DFT results

PW91 run on CaMoO3 (Cmcm, #63) (remark: doubtful: it includes the strain energy of another functional's geometry) finished: formation enthalpy = -2.3 eV atom⁻¹; vs expt.: CaMoO3 (Pnma): formation enthalpy -296 kcal/mol, or -2.57 eV/atom (298 K)
DFT-PBE run on Pb3Sn (R3m, #160) finished: formation enthalpy = 0.2 eV atom⁻¹
DFT-PBEsol run on CeLaCo2Si2 (P4mm, #99), -1% biaxial strain parallel to (001) finished: volume = 18 Å³ per atom
PET-MAD-S 1.6 (machine-learned potential) run on PSe2F (Amm2) finished: volume = 28 Å³ per atom
DFT-r2SCAN run on Ti2CuAl (P4/mmm, #123) finished: volume = 15 Å³ per atom
DFT-PBEsol run on Sr3GeTe (P3m1) finished: CBM effective mass = 0.23 m₀
DFT (LDA) run on CaCuO2 (P4/mmm), +3.6% biaxial strain in the (001) plane finished: ε⊥ (normal to the (001) plane) = -1.241 %
PET-OMAD-S (machine-learned potential) run on Al4Zr3C6 (R-3m) finished: formation enthalpy = -0.5 eV atom⁻¹
DFT-PBEsol run on KNbH3 (Pm-3m, #221), -2% biaxial strain parallel to (111) finished: volume = 12 Å³ per atom
PBE+D3(BJ) run on B2NAs (Cmm2, #35), in the B2NP lattice finished: average distance from each atom to its closest neighbor = 1.544 Å, average distance from the As site to its 3 nearest neighbors = 1.841 Å
PBE+D3(BJ) run on HfVPtSe6 (P3m1, #156), +1% biaxial strain parallel to (11-20) finished: average DOS within approximately ±0.2 eV of the Fermi level = 0.325 states/eV per atom, spin polarisation near the Fermi level = 65.43 %, largest atomic spin magnetic moment = 1.359 μB, strain energy per atom = 0.898 meV atom⁻¹, mean in-plane stress (negative in compression) = 0.850 GPa
PBE+U run on RuCo5O8 (Cm, #8) finished: largest atomic spin magnetic moment = 2.680 μB